{"compound": "tetragonal Co5Cu4 intermetallic", "space_group": "I4/mmm", "method": "DFT (r2SCAN)", "optical reflectance for 589 nm light [%]": 63.35, "real refractive index (589 nm)": 2.217, "imaginary refractive index (589 nm)": 3.721, "real refractive index (193 nm)": 1.471, "imaginary refractive index (193 nm)": 1.773}
{"compound": "rhombohedral Mn3MoO6 (manganese molybdenum oxide)", "space_group": "R-3", "method": "HSEsol", "remark": "doubtful: the result may have an error that comes from the set-up or the analysis", "optical reflectance for 589 nm light [%]": 44.52, "real refractive index (589 nm)": 2.322, "imaginary refractive index (589 nm)": 2.389}
{"compound": "tetragonal Ca3In2O6 (calcium indium oxide)", "space_group": "I4/mmm", "system": "pressure: 12 GPa", "method": "hybrid DFT (HSE06)", "optical reflectance for 589 nm light [%]": 9.819, "real refractive index (589 nm)": 1.913, "imaginary refractive index (589 nm)": 0.000, "real refractive index (193 nm)": 2.280, "imaginary refractive index (193 nm)": 0.305}
{"compound": "AlB2-type MgB2", "space_group": "P6/mmm", "method": "DFT (PBEsol)", "optical reflectance for 589 nm light [%]": 40.74, "imaginary refractive index (589 nm)": 1.939, "real refractive index (193 nm)": 2.629, "imaginary refractive index (193 nm)": 1.322}
{"compound": "AgAl", "space_group": "P6/mmm", "system": "on the lattice of AgIn", "method": "DFT (r2SCAN)", "optical reflectance for 589 nm light [%]": 79.97, "real refractive index (589 nm)": 1.607, "imaginary refractive index (589 nm)": 5.029, "real refractive index (193 nm)": 0.676, "imaginary refractive index (193 nm)": 1.363}
{"compound": "orthorhombic TiAlO3 (titanium aluminum oxide)", "space_group": "Pnma", "system": "+1.5% (001) biaxial strain", "method": "DFT (PBEsol)", "optical reflectance for 589 nm light [%]": 13.04, "real refractive index (589 nm)": 2.088, "imaginary refractive index (589 nm)": 0.262, "real refractive index (193 nm)": 2.377, "imaginary refractive index (193 nm)": 1.355}
{"compound": "triclinic Hg4Se3S", "space_group": "P-1", "method": "HSE12", "remark": "doubtful: the cells may differ in a second way, such as a distortion that only some of them made, so their differences needn't come from the stated change", "optical reflectance for 589 nm light [%]": 23.92}
{"compound": "WGe2", "space_group": "Fddd", "system": "on the lattice of TiGe2", "method": "DFT (PBEsol)", "optical reflectance for 589 nm light [%]": 57.64, "real refractive index (589 nm)": 3.750, "imaginary refractive index (589 nm)": 3.585, "real refractive index (193 nm)": 1.742, "imaginary refractive index (193 nm)": 3.572}
{"compound": "orthorhombic Mg2MoSe5 (magnesium molybdenum selenide)", "space_group": "Cmcm", "system": "pressure: 15 GPa", "method": "DFT (r2SCAN)", "optical reflectance for 589 nm light [%]": 52.91, "imaginary refractive index (589 nm)": 3.000, "real refractive index (193 nm)": 2.094, "imaginary refractive index (193 nm)": 1.904}
{"compound": "tetragonal TaP (tantalum phosphide)", "space_group": "I4_1md", "system": "-1.5% (100) biaxial strain", "method": "DFT (r2SCAN)", "optical reflectance for 589 nm light [%]": 47.55, "real refractive index (589 nm)": 4.155, "real refractive index (193 nm)": 2.650, "imaginary refractive index (193 nm)": 2.493}
{"compound": "hexagonal MgZnSSe", "space_group": "P6_3mc", "method": "HSE06+BSE", "optical reflectance for 589 nm light [%]": 18.92, "real refractive index (589 nm)": 2.540}
{"compound": "monoclinic Zr2S3 (zirconium sulfide)", "space_group": "C2/m", "system": "-1.5% axial strain in the [100] direction", "method": "DFT (PBEsol)", "optical reflectance for 589 nm light [%]": 30.30, "real refractive index (589 nm)": 1.868, "imaginary refractive index (589 nm)": 1.580, "real refractive index (193 nm)": 2.244, "imaginary refractive index (193 nm)": 2.026}
{"compound": "FePtSe", "space_group": "P-3m1", "method": "rev-vdW-DF2", "optical reflectance for 589 nm light [%]": 54.55, "real refractive index (589 nm)": 3.115, "imaginary refractive index (589 nm)": 3.237, "real refractive index (193 nm)": 1.794, "imaginary refractive index (193 nm)": 2.011}
{"compound": "tetragonal Ti2TaVN2 (titanium tantalum vanadium nitride)", "space_group": "P4mm", "system": "-1.5% (100) biaxial strain", "method": "r2SCAN+rVV10", "optical reflectance for 589 nm light [%]": 54.27, "real refractive index (589 nm)": 2.861, "imaginary refractive index (589 nm)": 3.181, "real refractive index (193 nm)": 1.763, "imaginary refractive index (193 nm)": 2.361}
{"compound": "orthorhombic GeSi6C", "space_group": "Amm2", "method": "DFT (r2SCAN)", "optical reflectance for 589 nm light [%]": 34.44, "real refractive index (589 nm)": 3.830, "imaginary refractive index (589 nm)": 0.195, "real refractive index (193 nm)": 1.327, "imaginary refractive index (193 nm)": 2.940}
{"compound": "L12 Pd3Sn", "space_group": "Pm-3m", "system": "+3% biaxial strain in the (111) plane", "method": "AK13", "optical reflectance for 589 nm light [%]": 67.76, "real refractive index (589 nm)": 2.622, "imaginary refractive index (589 nm)": 4.406, "real refractive index (193 nm)": 1.232, "imaginary refractive index (193 nm)": 1.651}
{"compound": "tetragonal Mo2FeB2 (molybdenum iron boride)", "space_group": "P4/mbm", "system": "+2.4% (110) biaxial strain, out-of-plane dimension fixed", "method": "DFT (PBEsol)", "optical reflectance for 589 nm light [%]": 58.34, "real refractive index (589 nm)": 3.560, "imaginary refractive index (589 nm)": 3.659, "real refractive index (193 nm)": 1.555, "imaginary refractive index (193 nm)": 2.601}
{"compound": "rhombohedral Sn2STe", "space_group": "R-3m", "method": "rev-vdW-DF2", "optical reflectance for 589 nm light [%]": 67.98, "real refractive index (589 nm)": 4.174, "imaginary refractive index (589 nm)": 5.038, "real refractive index (193 nm)": 1.303, "imaginary refractive index (193 nm)": 1.571}
{"compound": "GeSnO3", "space_group": "Pm-3m", "method": "HSE06+BSE", "optical reflectance for 589 nm light [%]": 22.45, "real refractive index (589 nm)": 2.801}
{"compound": "tetragonal La5As4Bi", "space_group": "I4/mmm", "system": "-2% axial strain in the [110] direction", "method": "v2-sregTM", "optical reflectance for 589 nm light [%]": 33.92, "real refractive index (589 nm)": 3.088, "imaginary refractive index (589 nm)": 1.408, "real refractive index (193 nm)": 1.376, "imaginary refractive index (193 nm)": 2.099}
{"compound": "monoclinic SnMoSe4 (tin molybdenum selenide)", "space_group": "Cm", "system": "pressure: 8 GPa", "method": "rev-vdW-DF2", "optical reflectance for 589 nm light [%]": 50.22, "real refractive index (589 nm)": 3.000, "imaginary refractive index (589 nm)": 2.847, "real refractive index (193 nm)": 1.336, "imaginary refractive index (193 nm)": 2.329}
{"compound": "tetragonal Cu5Al2 intermetallic", "space_group": "I4/mmm", "system": "pressure: 2.5 GPa", "method": "MN12-L", "optical reflectance for 589 nm light [%]": 69.83, "real refractive index (589 nm)": 1.155, "imaginary refractive index (589 nm)": 3.265, "real refractive index (193 nm)": 1.227, "imaginary refractive index (193 nm)": 1.859}
{"compound": "HfZrNb2Ga2", "space_group": "P4/nmm", "method": "DFT (PBEsol)", "optical reflectance for 589 nm light [%]": 51.26, "real refractive index (589 nm)": 3.125, "imaginary refractive index (589 nm)": 2.938, "real refractive index (193 nm)": 1.928, "imaginary refractive index (193 nm)": 2.173}
{"compound": "cubic NbCo2Ag intermetallic", "space_group": "Pm-3m", "method": "rMS-RPBEl", "optical reflectance for 589 nm light [%]": 60.37, "real refractive index (589 nm)": 3.873, "imaginary refractive index (589 nm)": 3.918, "real refractive index (193 nm)": 1.147, "imaginary refractive index (193 nm)": 2.157}
{"compound": "rhombohedral GeCl3", "space_group": "R-3", "system": "pressure: 1 GPa", "method": "GW (G0W0 from HSE06)", "remark": "doubtful: the result may owe much to the strain of another method's geometry", "optical reflectance for 589 nm light [%]": 6.896, "real refractive index (589 nm)": 1.712, "real refractive index (193 nm)": 2.030, "imaginary refractive index (193 nm)": 0.000}
{"compound": "orthorhombic Hf3GeO", "space_group": "Cmcm", "method": "DFT (r2SCAN)", "optical reflectance for 589 nm light [%]": 49.62, "real refractive index (589 nm)": 3.151, "real refractive index (193 nm)": 1.866}
{"compound": "monoclinic AgGaSO", "space_group": "C2", "method": "DFT (PBEsol)", "remark": "doubtful: a label or description may not fit the structure that was computed", "optical reflectance for 589 nm light [%]": 23.17, "real refractive index (589 nm)": 2.818, "imaginary refractive index (589 nm)": 0.307, "real refractive index (193 nm)": 2.246, "imaginary refractive index (193 nm)": 1.441}
{"compound": "tetragonal Pd9CoSn2 intermetallic", "space_group": "P4/mmm", "method": "DFT (PBEsol)", "optical reflectance for 589 nm light [%]": 67.37, "real refractive index (589 nm)": 2.588, "imaginary refractive index (589 nm)": 4.342, "real refractive index (193 nm)": 1.315, "imaginary refractive index (193 nm)": 1.668}
{"compound": "tetragonal KAu2PO4", "space_group": "I-42m", "method": "revTPSS", "optical reflectance for 589 nm light [%]": 15.94, "real refractive index (589 nm)": 2.245, "imaginary refractive index (589 nm)": 0.390, "real refractive index (193 nm)": 1.907, "imaginary refractive index (193 nm)": 0.779}
{"compound": "orthorhombic YAsTe", "space_group": "Pnma", "system": "shear strain of +1.5% between the [001] and [100] directions", "method": "DFT (PBEsol)", "remark": "doubtful", "optical reflectance for 589 nm light [%]": 34.21, "imaginary refractive index (589 nm)": 1.589}
{"compound": "cubic Pd6Cu2B (palladium copper boride)", "space_group": "Fm-3m", "method": "DFT (PBEsol)", "optical reflectance for 589 nm light [%]": 64.31, "real refractive index (589 nm)": 2.178, "imaginary refractive index (589 nm)": 3.783, "imaginary refractive index (193 nm)": 1.576}
{"compound": "tetragonal YRuIn5 intermetallic", "space_group": "P4/mmm", "method": "DFT (r2SCAN)", "optical reflectance for 589 nm light [%]": 53.62, "real refractive index (589 nm)": 3.634, "imaginary refractive index (589 nm)": 3.141, "real refractive index (193 nm)": 1.085, "imaginary refractive index (193 nm)": 2.454}